compound & space group & functional & remark & ΔE$_{mix}$ vs. P-3m1 Pd$_2$PTe$_3$ and P-3m1 Pt$_2$PTe$_3$ [meV per atom] \\
\hline
trigonal PtPd$_3$P$_2$Te$_6$ & P-3m1 & optB88-vdW & doubtful: it includes the strain energy of another functional's geometry & 7.688 \\
monoclinic PtPdPTe$_3$ & C2/m & HSE12 & doubtful: it includes the strain energy of another functional's geometry & 4.982 \\